Calculated properties

We ran r²SCAN ΔSCF on r²SCAN+rVV10 geometries on a C atom (bonded to 3 H and Si; C-Si 1.89 Å) of intact adsorbed SiHMe3 on adsorbate-free Ru(0001) (adsorbate coverage of 0.99 per nm²) (remark: its lab check passed, but had no case like this; at best metastable, as a reacted form is lower) and found that its core-level C 1s binding energy (from the Fermi level, calibrated to one measured line) is 283.50 eV.

We ran DFT (r2SCAN) on nitrogen substituting for oxygen in amorphous InGaZnO4 with a low density of 5.24 g/cm³ (site: O, original bonds: O–Ga 1.81 Å, O–Ga 1.86 Å, O–Zn 2.00 Å) (remark: a learned potential made the glass; not checked against measurements, and a related check on crystals missed; a single hole may be bound too weakly; one site in one model; includes a lasting rearrangement of the glass; in a larger cell the conduction band may take its electrons) and found that its effective correlation energy U is 1.46 eV.

When BaGa2H2 (P-3m1, No. 164) (r2SCAN lattice parameters and atomic positions) is calculated with PBEsol + Boltzmann transport with a constant relaxation time (remark: the same calculation in r2SCAN missed its lab check on Hall coefficients for a constant mean free path; the mean Hall coefficient's sign depends on the scattering that is assumed), the ordinary weak-field Hall coefficient at 295 K (negative if electron-like) (field along a) is -56.7 ×10⁻¹⁰ m³/C, the ordinary weak-field Hall coefficient at 295 K (negative if electron-like) (field along c) is 171 ×10⁻¹⁰ m³/C and the ordinary weak-field Hall coefficient at 295 K (negative if electron-like) (averaged over directions) is 19.4 ×10⁻¹⁰ m³/C.

When the reaction O-H* + Ti(NMe2)4 → O-Ti(NMe2)3* + HNMe2 (Ti(NMe2)4 = tetrakis(dimethylamido)titanium) on amorphous Al2O3 with 7.2 OH/nm² (A = 1.11 nm² per cell) is calculated with r²SCAN+rVV10 (remark: not checked against measurements; one patch of a glass that a learned potential made; the slab has a lower form), the reaction energy (from the separated reactants to the separated products, with the surface annealed) is -2.18 eV.

When one Ru atom on a free-standing octahedral (1T) TiS2 monolayer missing one S atom from its upper face (TS for passing through the sheet) is calculated with r²SCAN+rVV10, the deformation energy of the sheet is 2.39 eV.

When a surface Ru atom (bonded to 6 Al and 4 Ru, and to Ti of the adsorbate; 0.1 Å below the adsorbate-free surface's top heavy atom) beside intact adsorbed TiF4 on bare RuAl(110) (coverage 1.00 per nm²) is calculated with r²SCAN ΔSCF on r²SCAN+rVV10 geometries (remark: its lab check passed, but had no case like this), the core-level Ru 3d5/2 binding-energy shift (relative to the substrate's own line) is 0.17 eV, the initial-state part of the Ru 3d5/2 shift (relative to the substrate's own line) is 0.07 eV and the final-state (screening) part of the Ru 3d5/2 shift (relative to the substrate's own line) is 0.10 eV.

We ran DFT-PBEsol on the Ru adatom on Si-terminated CsCl-type RuSi(210) (ideal cut, lowest-energy termination) (remark: not checked against measurements; uses lower magnetic states in which it wasn't relaxed; this ideal face wouldn't be stable in equilibrium) and found that its effective formation energy (against the bulk, stoichiometric crystal at 300 °C) is 1.05 eV.

We ran r²SCAN-D4//PBE0-D3(BJ) on gaseous MoBr3 and found that its energy of the broken-symmetry doublet relative to the quartet is 52.8 kJ/mol.

We ran r²SCAN+rVV10 on single Mn atom on free-standing ML h-BN with an N-rich 5-7 tilt grain boundary (N-N bonds, misorientation 21.8°) (remark: not checked against measurements) and found that its barrier to pass through the sheet from its deepest site is 1.86 eV.

We ran DFT-PBEsol on the Ni vacancy on Ni/Si-terminated L12 Ni3Si(110) (ideal cut, lowest-energy termination) (remark: the same calculation in r2SCAN missed its lab check on pure metals' adatoms) and found that its migration barrier (along [001]) is 1.04 eV and its activation energy of diffusion, formation plus migration (along [001], stoichiometric crystal at 300 °C) is 1.54 eV.

We ran r²SCAN on r²SCAN+rVV10 geometries on a C atom (in C3H5O2; bonded to 3 H and C) of reacted EtCOOH (split into C3H5O2 (on Ti) and H (on Ti)) on bare TiN(100) surface (adsorbate coverage of 0.86 per nm²) (remark: other products may be lower) and found that its Bader charge of C (ground state) is 0.01 e.

We ran rev-vdW-DF2//PBE0-D3(BJ) on the gas-phase reaction SiH3N(C(CH3)(NCH3))(CH3) → CH3NC(CH3)NCH2 + SiH4 (remark: not checked against measurements) and found that its reaction enthalpy at 298 K is 161.7 kJ/mol.